Calculated properties

According to PW91, SnSi2 (space group Imma) (P = 3 GPa) has an electronic density of states near the Fermi level (within about 0.2 eV) of 0.142 states/eV per atom.
At the r²SCAN level, In4P2NSb (space group R3m) ((0001) in-plane biaxial strain of +0.5%) shows an electronic density of states near the Fermi level (within about 0.2 eV) of 0.104 states/eV per atom, an elastic strain energy of 0.350 meV atom⁻¹ and an average in-plane stress (tensile positive) of 0.589 GPa.
According to GGA-PBE, WCoAl2 (space group P4/mmm) has an electronic density of states near the Fermi level (within about 0.2 eV) of 0.558 states/eV per atom and a Fermi velocity averaged over the Fermi surface of 3.953 10⁵ m/s.
According to LAK, CoNiAl2 (space group P4/mmm) ((100) in-plane biaxial strain of -1.2%) has an electronic density of states near the Fermi level (within about 0.2 eV) of 0.573 states/eV per atom and a Fermi velocity averaged over the Fermi surface of 3.596 10⁵ m/s.
According to r²SCAN, W2RuAl5 (space group P4/mmm) (+3.38% [100]/[001] shear strain) has an electronic density of states near the Fermi level (within about 0.2 eV) of 0.531 states/eV per atom.
At the DFT-LDA level, ScN (space group Fm-3m) (+2% uniaxial strain along [111]) shows an electronic density of states near the Fermi level (within about 0.2 eV) of 0.034 states/eV per atom, an elastic strain energy of 5.443 meV atom⁻¹ and an applied uniaxial stress (σ > 0 for tension) of 8.367 GPa.
At the GGA-PBE level, PtCd2Zn (space group P4/mmm) shows an electronic density of states near the Fermi level (within about 0.2 eV) of 0.340 states/eV per atom and a Fermi velocity averaged over the Fermi surface of 9.758 10⁵ m/s.
According to r2SCAN+D3(BJ), rutile MoO2 (space group P42/mnm) has an electronic density of states near the Fermi level (within about 0.2 eV) of 0.204 states/eV per atom, a spin polarization ratio near the Fermi energy of 100 %, a largest single-site spin moment (m_max) of 1.857 μB and a ΔE relative to Fd-3m of -378.4 meV atom⁻¹.